cubic CrF6Ni in Fm-3m, cubic by r2SCAN -> density 3.42 g/cm³, energy above the convex hull of competing phases 40 meV/atom, cohesive energy 4.21 eV/atom
YPd2O4 in I41/a by PBEsol+DMFT at 600 K -> share of the density of states projected onto magnetic ions at the poorer gap edge in dynamical mean-field theory (0 if there is no gap or a wide band sets it) 0.0 %
rhombohedral F6FeLi in R-3, rhombohedral by r2SCAN+U (remark: the magnetic order is undecided) -> magnetic moment 0.00 Bohr magnetons per atom
trigonal bismuth telluroiodide in P3m1, trigonal, start: r²SCAN by G₀W₀@r2SCAN -> minimum direct band gap Eg (G0W0 on r2SCAN) 1.91 eV, direct QP gap minus fundamental QP gap (G_0W_0 from r2SCAN) 0.04 eV [experiment: BiTeI (P-3m1): band gap 0.38 eV]
antiperovskite Ba3SnO in Pm-3m by HSE06 -> density 5.57 g/cm³, energy above the convex hull of competing phases -52 meV/atom
TaI5 in P-1 by rev-vdW-DF2 -> volume per atom 38.4 Å3/atom
alpha-quartz SiO2 in P3121 by r2SCAN -> ΔEf -3.02 eV/atom [experiment: formation enthalpy -910.7 kJ/mol (alpha quartz, single crystal, 298.15 K)]
monoclinic CoMnNiSe3 in Cc, monoclinic by r2SCAN -> density 5.19 g/cm³, cohesive energy 3.84 eV/atom
triclinic BBeLiO3 in P1, triclinic by HSE06 -> theoretical Eg 8.34 eV
monoclinic AsNiP in P2/m, monoclinic by r2SCAN -> density 6.08 g/cm³, energy above the convex hull of competing phases 34 meV/atom, cohesive energy 3.96 eV/atom, total DOS at the Fermi energy 0.29 per eV per atom
tetragonal Be2CdTe4Zn in I-42m, tetragonal by r2SCAN with spin-orbit coupling -> electronic band gap Eg at the r²SCAN+SOC level 1.73 eV
monoclinic Cl4MnTi in P2/m, monoclinic by r2SCAN+U+rVV10 -> ΔEf -1.76 eV/atom